Simulation summary

When the (11-20) surface of InGa2Al2As5 [R3m] (6.1 Å film) is calculated with PBE, the IP is 5.08 eV. When a 2D slab of BiSbSTe2 is calculated with PBE (remark: doubtful), the E_vac − E_CBM is 4.26 eV. We ran WC on the (010) surface of VW3 [Cmmm, orthorhombic] (slab thickness = 8.9 Å) (remark: doubtful: it includes the strain energy of another functional's geometry) and found that its surface energy γ is 3.40 J m-2. We ran LDA on the (100) surface of GaAl2As3 [I-4m2, tetragonal] (slab thickness = 6.0 Å) (remark: doubtful: it includes the strain energy of another functional's geometry) and found that its surface energy γ is 0.94 J m-2. We ran MACE-MPA-0+D3(BJ) (machine-learned potential) on NaLiCu2Hf4Se10 [Amm2, orthorhombic] and found that its heat of formation is -1.18 eV/atom. We ran PBEsol on the (010) surface of CuGaSeTe [Cc, monoclinic] (slab thickness = 8.2 Å) and found that its average nearest-neighbor distance is 2.414 Å, its height difference between the highest and lowest nuclei in the film is 6.821 Å and its smallest interatomic separation is 2.322 Å. When GeSi2N4 [Pm, monoclinic] is calculated with PET-MAD-S 1.6 (machine-learned potential), the mean atomic volume is 11.0 Å³ per atom. We ran PBE on a (100) film of TiIrSi2 (about 8 Å thick (on the ordered crystal's own axes)) and found that its computed band gap E_g is 0.00 eV. We ran LDA on a Se_Te× center (site 2 of 2) in Hf2SSeTe2 [Cm, monoclinic] (36-atom host supercell, chemical potentials taken from the elemental phases) (remark: doubtful: it includes the strain energy of another functional's geometry) and found that its formation enthalpy is -0.78 eV. When SbVN2Cl2 [R3m, rhombohedral] is calculated with vdW-DF-C09, the computed band gap E_g is 0.00 eV. We ran optB86b-vdW+U on ScTiBiAlO6 [R3, rhombohedral] and found that its magnetic moment per atom is 0.09 μB/atom. When Sr5Sb3O12 [P-1, triclinic] is calculated with TPSS (remark: doubtful: it includes the strain energy of another functional's geometry), the heat of formation is -2.30 eV/atom.